Within BLYP, hexagonal close-packed Pd(10-10) (9.6 Å film) is found to have a density of states within about 0.2 eV of the Fermi level of 1.964 states/eV per atom.
Within DFT (r2SCAN), simple cubic Ge(111) (6.2 Å film) (remark: doubtful: this method may have relaxed the cell to another structure than the given one) is found to have a density of states within about 0.2 eV of the Fermi level of 0.253 states/eV per atom.
Within DFT-PBE, TaAl(010) [Cmmm, #65] (6.3 Å film) is found to have a density of states within about 0.2 eV of the Fermi level of 0.632 states/eV per atom.
The (001) surface of rutile VO2 [P42/mnm] (5.6 Å film) was studied in DFT-PBEsol, where its density of states within about 0.2 eV of the Fermi level equals 0.500 states/eV per atom, its spin polarisation near the Fermi level equals 93.38 % and its largest spin moment on one atom equals 1.099 μB.
The (110) surface of B2 CoAl [Pm-3m] (10.0 Å film) was studied in DFT (LDA), where its density of states within about 0.2 eV of the Fermi level equals 0.560 states/eV per atom.
Fe2P-type Pt2Ge(10-10) (17.6 Å film) was studied in DFT-PBE, where its density of states within about 0.2 eV of the Fermi level equals 0.268 states/eV per atom.
CsCl-type FeAl(110) (6.0 Å film) was studied in DFT-PBE, where its density of states within about 0.2 eV of the Fermi level equals 1.232 states/eV per atom, its spin polarisation near the Fermi level equals -69.08 % and its largest spin moment on one atom equals 1.825 μB.
Within DFT-PBE, the (110) surface of NiCu5 [P4/mmm] (5.3 Å film) (remark: doubtful) is found to have a density of states within about 0.2 eV of the Fermi level of 0.565 states/eV per atom.
Within DFT-PBEsol, NiFe [Pmmn, #59] is found to have a density of states within about 0.2 eV of the Fermi level of 0.878 states/eV per atom, a mean Fermi velocity of 2.838 10⁵ m/s, a spin polarisation near the Fermi level of -51.73 % and a largest spin moment on one atom of 2.495 μB. In the lab, Fe0.5Ni0.5 (alloy, Fm-3m) shows an ordered moment of 2.54 μB (single crystal, for Fe, 300 K, disordered, neutron scattering).
WMo3 [Cmmm, #65] was studied in DFT-PBE, where its density of states within about 0.2 eV of the Fermi level equals 0.578 states/eV per atom and its mean Fermi velocity equals 7.397 10⁵ m/s.
NaPb(110) [P4/mmm, #123] (11.9 Å film) was studied in DFT (r2SCAN), where its density of states within about 0.2 eV of the Fermi level equals 0.384 states/eV per atom.
ZrTiSi4 [F222] was studied in WC, where its density of states within about 0.2 eV of the Fermi level equals 0.348 states/eV per atom.